r2SCAN meta-GGA gives the 121Sb Mössbauer spectrum of Ag5Sb (space group Cmmm) an isomer shift against InSb (Sb) of -1.29 mm/s, a quadrupole coupling (Sb) of -2.11 mm/s, a field gradient Vzz (Sb) of 4.80 ×10²¹ V/m² and a field gradient's asymmetry (Sb) of 0.00.

r2SCAN+rVV10 predicts that the 121Sb Mössbauer spectrum of Ti3SbS8 (space group R-3m) has an isomer shift against InSb (Sb) of -1.44 mm/s, a quadrupole coupling (Sb) of 1.64 mm/s, a field gradient Vzz (Sb) of -3.74 ×10²¹ V/m² and a field gradient's asymmetry (Sb) of 0.01.

r2SCAN meta-GGA predicts that 121Sb Mössbauer spectroscopy of PbSb2O6-type CaSb2O6 (space group P-31m, #162) has an isomer shift against InSb (Sb) of 8.04 mm/s, a quadrupole coupling (Sb) of -2.15 mm/s, a field gradient Vzz (Sb) of 4.90 ×10²¹ V/m² and a field gradient's asymmetry (Sb) of 0.00.

r2SCAN+rVV10 predicts that 121Sb Mössbauer spectroscopy of Mg2EuSb2 (space group P-3m1, #164) has an isomer shift against InSb (Sb) of 1.59 mm/s, a quadrupole coupling (Sb) of -0.10 mm/s, a field gradient Vzz (Sb) of 0.23 ×10²¹ V/m² and a field gradient's asymmetry (Sb) of 0.00.

r2SCAN meta-GGA gives 121Sb Mössbauer spectroscopy of InPdSb (space group F-43m, #216) an isomer shift against InSb (Sb) of -0.96 mm/s and a quadrupole coupling (Sb) of 0.00 mm/s.

r2SCAN meta-GGA predicts that the 121Sb Mössbauer spectrum of CrSbSe (space group P213) has an isomer shift against InSb (Sb) of -0.71 mm/s, a quadrupole coupling (Sb) of -24.15 mm/s, a field gradient Vzz (Sb) of 55.1 ×10²¹ V/m² and a field gradient's asymmetry (Sb) of 0.00.

r2SCAN meta-GGA predicts that 121Sb Mössbauer spectroscopy of PdFeSbO6 (space group P-31c, #163) has an isomer shift against InSb (Sb) of 7.25 mm/s, a quadrupole coupling (Sb) of -2.35 mm/s, a field gradient Vzz (Sb) of 5.37 ×10²¹ V/m² and a field gradient's asymmetry (Sb) of 0.00.

r2SCAN meta-GGA predicts that 121Sb Mössbauer spectroscopy of NiZn2SbO6 (space group P21/m, #11) has an isomer shift against InSb (Sb) of 7.62 mm/s, a quadrupole coupling (Sb) of -6.90 mm/s, a field gradient Vzz (Sb) of 15.7 ×10²¹ V/m² and a field gradient's asymmetry (Sb) of 0.55.

r2SCAN meta-GGA gives 121Sb Mössbauer spectroscopy of Ni2CaSb (space group R-3m, #166) an isomer shift against InSb (Sb) of 3.08 mm/s, a quadrupole coupling (Sb) of -5.71 mm/s, a field gradient Vzz (Sb) of 13.0 ×10²¹ V/m² and a field gradient's asymmetry (Sb) of 0.00.

r2SCAN meta-GGA predicts that the 121Sb Mössbauer spectrum of Ag5SbSe4 (space group Cmc21) has an isomer shift against InSb (Sb) of -3.86 mm/s, a quadrupole coupling (Sb) of 10.07 mm/s, a field gradient Vzz (Sb) of -23.0 ×10²¹ V/m² and a field gradient's asymmetry (Sb) of 0.20.

r2SCAN+rVV10 predicts that the 121Sb Mössbauer spectrum of SbAsP2 (space group R3m) has an isomer shift against InSb (Sb) of -2.54 mm/s, a quadrupole coupling (Sb) of 7.00 mm/s, a field gradient Vzz (Sb) of -16.0 ×10²¹ V/m² and a field gradient's asymmetry (Sb) of 0.00.

r2SCAN meta-GGA gives 121Sb Mössbauer spectroscopy of Rh2Sb (space group Pnma, #62) an isomer shift against InSb (Sb) of 2.79 mm/s, a quadrupole coupling (Sb) of -4.61 mm/s, a field gradient Vzz (Sb) of 10.5 ×10²¹ V/m² and a field gradient's asymmetry (Sb) of 0.52.

r2SCAN meta-GGA predicts that 121Sb Mössbauer spectroscopy of Sc3SbP (space group Pmmn, #59) has an isomer shift against InSb (Sb) of 1.68 mm/s, a quadrupole coupling (Sb) of -3.24 mm/s, a field gradient Vzz (Sb) of 7.40 ×10²¹ V/m² and a field gradient's asymmetry (Sb) of 0.44.

r2SCAN+rVV10 predicts that 121Sb Mössbauer spectroscopy of MgSrBaSbAs (space group Cmc21, #36) has an isomer shift against InSb (Sb) of 1.34 mm/s, a quadrupole coupling (Sb) of 3.61 mm/s, a field gradient Vzz (Sb) of -8.24 ×10²¹ V/m² and a field gradient's asymmetry (Sb) of 0.06.

r2SCAN meta-GGA gives the 121Sb Mössbauer spectrum of Hf3Ru4Sb (space group R-3m) an isomer shift against InSb (Sb) of 3.20 mm/s, a quadrupole coupling (Sb) of 0.38 mm/s, a field gradient Vzz (Sb) of -0.86 ×10²¹ V/m² and a field gradient's asymmetry (Sb) of 0.00.

r2SCAN meta-GGA gives 121Sb Mössbauer spectroscopy of Ni2LaSbP (space group P4/nmm, #129) an isomer shift against InSb (Sb) of 2.09 mm/s, a quadrupole coupling (Sb) of -2.53 mm/s, a field gradient Vzz (Sb) of 5.76 ×10²¹ V/m² and a field gradient's asymmetry (Sb) of 0.00.